First-principles data

1. glassy HfO2, reaction Hf-O + HBr → Hf-Br + H-O of one molecule with one Hf-O bond, at one 2.17 Å bond picked for a low transition state, with the attacked Hf bonded to 7 O, and the leaving O to 4 Hf at angles of 101°, 106° and 130° to the bond: PBE0-D3(BJ) on r²SCAN+rVV10 geometries (remark: a learned potential made the glass) theoretical gap of the cell at Γ (before the molecule comes) 6.33 eV
2. monoclinic ZrO2 [P21/c], interstitial C, charge +2, atom: O with 1 C at 1.31 Å and 3 Zr at 2.27 to 2.50 Å, 1.3 Å from the defect: HSE06 ΔSCF on r²SCAN geometries (remark: such values missed their lab check) core-level O 1s binding-energy shift (relative to the same site in the perfect crystal) 3.58 eV, core-level O 1s binding-energy shift (relative to the mean over O's sites in the perfect crystal) 3.33 eV
3. amorphous GaZnO_x (Ga/Zn = 1/2), Zn atom (bonded to 4 O; 2.15 Å from the defect) at an O vacancy (charge +2; the missing O was bonded to 2 Ga and 2 Zn; nearest metals Zn at 1.6 Å, Zn at 2.1 Å, Ga at 2.4 Å, Ga at 2.9 Å and Zn at 3.1 Å): DFT-r2SCAN (remark: not checked against measurements; a learned potential made the glass; includes a lasting rearrangement of the glass; without the cell's charged background, about 0.2 eV higher per unit of positive charge; with the core hole its sign may differ) initial-state Zn 1s binding-energy shift (relative to its element's mean in the defect-free film) 0.22 eV, initial-state Zn 1s binding-energy shift (relative to the same atom without the defect) -0.11 eV
4. the reaction CHNH2* → CHNH* + H* on Mo(111): r²SCAN+rVV10//rev-vdW-DF2 (remark: not checked against measurements) reaction energy (each species adsorbed separately) -0.79 eV
5. aqueous-phase Si–N bond breaking by H2SO4 in silicon nitride modeled by the Si(NH2)3-NHSiH3 cluster, 3 further explicit waters, etchant at 1 mol/L, its parts already together, associative path: LC-ωPBE-D3(BJ)/SMD//B3LYP-D4 (remark: this method missed its lab check; in ωB97M-V/SMD it lies below a neighboring minimum, so is no barrier from that side) Gibbs energy of the second transition state relative to the separated reactants (H transfer, 25 °C) -62.9 kJ/mol, Gibbs energy of the fifth transition state relative to the separated reactants (H transfer, 25 °C) -96.6 kJ/mol, Gibbs energy of the sixth transition state relative to the separated reactants (H transfer, 25 °C) -91.7 kJ/mol
6. wurtzite gallium nitride [P63mc, No. 186], point defect Ge_N, net spin 1 μB at charge 0 and 0 μB at charge -1: DD-r²SCAN + one-dimensional multiphonon theory with HSE06 coupling (remark: from an extrapolated curve; other routes probably dominate; such values missed their lab check badly, and real capture can be far faster) direct multiphonon capture cross-section at 300 K (hole capture at charge -1) 2.4e-22 cm²
7. low-density a-InGaZnO4 (ρ = 4.75 g/cm³), O atom (bonded to 2 In and 1 Ga at 1.83 to 2.13 Å), defect-free, quenched sample 1: r²SCAN with semicore states (remark: such values missed their lab check; a learned potential made the glass) quadrupole coupling C_Q of ¹⁷O 5.93 MHz
8. pristine β-Si3N4(0001), C atom (bonded to H and 2 C, and to N of the surface; C-C 1.46 to 1.57 Å, C-surface N 1.54 Å) of intact adsorbed aniline, coverage 0.67 per nm²: HSE06 ΔSCF on r²SCAN+rVV10 geometries (remark: its lab check passed, but had no case like this; the surface is metastable, as it has a lower form) core-level C 1s binding energy (from the vacuum level of the adsorbate-free surface, calibrated to one measured line) 292.16 eV
9. K2Ni12As7 (potassium nickel arsenide) [P-6, No. 174], r2SCAN structure: LAK + Boltzmann transport with a constant mean free path (remark: the same calculation in r2SCAN missed its lab check; the mean Hall coefficient's sign depends on the scattering that is assumed; so anisotropic that a polycrystal's value can lie far from the mean) ordinary weak-field Hall coefficient at 295 K (negative if electron-like) (field along a) -2.63 ×10⁻¹⁰ m³/C, ordinary weak-field Hall coefficient at 295 K (negative if electron-like) (field along c) 3.64 ×10⁻¹⁰ m³/C, ordinary weak-field Hall coefficient at 295 K (negative if electron-like) (averaged over directions) -0.539 ×10⁻¹⁰ m³/C
10. m-phase ZrO2 (P21/c) containing gadolinium at 3.12% and tantalum at 3.12% of all cations, stress-free, one quasi-random Zr30GdTaO64 cell: DFT-HSE06 (remark: not checked against measurements; 4f levels left out) theoretical band gap (counting any defect levels) 5.16 eV
11. reaction RuO(dmpd)* → RuO* + dmpd* on Ru(10-11), dmpd: 2,4-dimethylpentadienyl: r²SCAN+rVV10//rev-vdW-DF2 (remark: this method puts whole depositions too far uphill) reaction energy (each species adsorbed separately) -0.37 eV
12. a free-standing (100) film of 6 cation layers cut from brookite (Pbca) TiO2, indexed on a 9.2 × 5.4 × 5.1 Å cell, in-plane lattice relaxed, with areas as cut, bare: r²SCAN+rVV10 (remark: the same calculation in HSE06 missed its lab check; the k-mesh can miss a band edge) ionisation energy (from the bulk band edge, mean of both faces) 8.09 eV
13. Al0.75Sc0.25N, layered hexagonal, buckling suppressed by constraint, In dopant on 8.33% of cation sites, stress-free, one quasi-random Al32Sc12In4N48 cell: r²SCAN+rVV10 (remark: not checked against measurements) energy relative to the wurtzite phase 148.3 meV per formula unit
14. gas-phase dissociative electron attachment e⁻ + Mo(PhEt)2 → Mo(PhEt)⁻ + PhEt, PhEt: ethylbenzene: r²SCAN-D4//ωB97X-D3(BJ) (remark: not checked against measurements) thermochemical threshold energy at 0 K 3.05 eV
15. cubic Y2O3 [Ia-3], interstitial H next to interstitial H, charge 0, atom: Y with 6 O at 2.23 to 2.36 Å and 1 H at 2.36 Å, 2.4 Å from the defect: r²SCAN ΔSCF (remark: such values missed their lab check, which had only other elements) core-level Y 3d binding-energy shift (relative to the same site in the perfect crystal) 0.12 eV, core-level Y 3d binding-energy shift (relative to the mean over Y's sites in the perfect crystal) 0.10 eV, initial-state part of the Y 3d shift (relative to the same site in the perfect crystal) 0.13 eV, final-state (screening) part of the Y 3d shift (relative to the same site in the perfect crystal) -0.01 eV
16. isolated Be⁰–B⁰ atom pair, lowest electronic state found, relative to the separate atoms: scalar-relativistic ωB97M-V (remark: not checked against measurements) interaction energy (0.6 Å apart) 47.22 eV, interaction energy (0.7 Å apart) 32.05 eV, interaction energy (0.8 Å apart) 22.52 eV, interaction energy (0.9 Å apart) 15.70 eV, interaction energy (1 Å apart) 10.63 eV, interaction energy (1.1 Å apart) 7.003 eV
17. gaseous Ti(OiPr), name: isopropoxotitanium: ωB97X-D3(BJ) (remark: a ground state's spin is unsure) Hirshfeld charge on the Ti atom 0.26 e, Hirshfeld charge on the isopropoxo ligand -0.26 e, Hirshfeld spin population on the Ti atom 2.95, Hirshfeld spin population on the isopropoxo ligand 0.05
18. aqueous conversion of [CdCl(OH)(H2O)3] (distorted trigonal bipyramidal, singlet) to [CdCl(OH)(H2O)] (T-shaped, singlet), balanced by liquid water: ωB97M-V/SMD//B3LYP-D4 with no outer waters (remark: not checked against measurements) standard Gibbs energy change at 25 °C 8.0 kJ/mol
19. wurtzite AlN with Mg on 8.33% of the cation sites and Si on 8.33% of the cation sites, (0001) film at -1% biaxial strain, one quasi-random Al40Mg4Si4N48 cell, single domain: DFT-r2SCAN (remark: not checked against measurements) elastic constant C11 409 GPa, elastic constant C12 148 GPa, elastic constant C13 105 GPa, elastic constant C33 390 GPa, elastic constant C44 114 GPa
20. (3-aminopropyl)triethoxysilane adsorbed on amorphous Si2N2O with 1.7 NH2, 3.4 OH and 3.4 NH per nm², coverage 0.85 per nm², intact: HSE06-D3//r²SCAN+rVV10 (remark: not checked against measurements; one small patch, and a learned potential made the glass; the surface is metastable, as it has a lower form) adsorption energy (negative if bound) -1.56 eV
21. gas-phase reaction cyclo[CH2CHCHCH2CHCHCHCH] → cyclo[CHCHCHCHCHCHCHCH] + H2: rev-vdW-DF2//PBE0-D3(BJ) (remark: the same calculation in ωB97M-V missed its lab check on main-group barriers) activation enthalpy at 298 K (one step) 245.5 kJ/mol
22. AlH2(EtCp) adsorbed on Al/Ir-terminated IrAl(110): optB88-vdW//rev-vdW-DF2 (remark: the same calculation in rev-vdW-DF2 missed its lab check; a bond is so stretched that an adsorbate may be little more than its pieces; a pose with a barely broken bond is lower; some starts fell apart, so it may be short-lived) adsorption energy (negative if bound) -3.24 eV, formation energy (against Al(s), CH4(g) and H2(g)) 4.30 eV
23. Co at the Rh Σ3 (111)[1-10] symmetric tilt GB (fcc), substituting for Rh on the boundary plane, one solute atom per 0.75 nm²: DFT-r2SCAN (remark: this method missed its lab check) segregation energy from a substitutional site in bulk Rh (negative if bound) -0.06 eV
24. m-phase ZrO2 (P21/c) containing barium at 6.25% and tungsten at 6.25% of all cations, stress-free, one quasi-random Zr28Ba2W2O64 cell: DFT-HSE06 (remark: not checked against measurements) mean optical permittivity 4.50